First-principles data

Compound & Case & Method & Remark & Result \\
\hline
an O vacancy with added N near the interface of amorphous SiO2 on amorphous InGaZnO4 & 0.8 Å into the amorphous InGaZnO4 from interface 1 & HSE06 hybrid DFT & one site in one model; a metastable level; the glass itself may hold the carrier; this method missed its lab check & trap energy E$_T$ − E$_V$ for the +1/0 transition, with respect to the a-InGaZnO$_4$ valence band 1.74 eV \\
O vacancy plus added NH near the interface between amorphous Al$_2$O$_3$ and the amorphous InGaZnO$_4$ beneath it & 6.4 Å into the amorphous InGaZnO4 from interface 1 & TASK & one site in one model; a metastable level in HSE06; the passivant doesn't stay bonded at the defect; the same calculation in HSE06 missed its lab check & trap energy E$_T$ − E$_V$ for the +2/+1 transition, with respect to the a-InGaZnO$_4$ valence band 1.19 eV \\